Compound, System, Functional, Remark, Result
(CH3)3CNH2(ads) → CH3C(CH2)(CH3)NH2(ads) + H(ads) on acetylacetonate-covered Rh(111) (1.9 ligands/nm²), "1.57 nm² cell, acac: acetylacetonate", harmonic transition-state theory on optB88-vdW//rev-vdW-DF2, "the same calculation in rev-vdW-DF2 missed its lab check on clean surfaces' barriers; may be too fast, as any rise to the separated fragments isn't counted", log10 of the forward rate constant in s⁻¹ at 200 °C 5.6; log10 of the forward rate constant in s⁻¹ at 300 °C 6.8; log10 of the forward rate constant in s⁻¹ at 400 °C 7.7
the reaction Ru(Me-amd)2(CO)2* + O* → Ru(Me-amd)(CO)2* + CH3NC(CH3)(O)NCH3* on Ru(0001) precovered with 7.5 O per nm², "1.59 nm² cell, Me-amd: N,N'-dimethylacetamidinate", harmonic transition-state theory on optB88-vdW//rev-vdW-DF2, "the same calculation in rev-vdW-DF2 missed its lab check on clean surfaces' barriers; the barrier may be far too high, as the path may not begin at the reactant's lowest pose; the barrier may be too low, as DFT didn't follow the whole path; a lower path may have been missed; only an estimate, as no saddle converged; may be too fast, as any rise to the separated fragments isn't counted", "log10(kf/s⁻¹) at 200 °C, per site at unit coverages -25.2; log10(kf/s⁻¹) at 300 °C, per site at unit coverages -17.8; log10(kf/s⁻¹) at 400 °C, per site at unit coverages -12.5"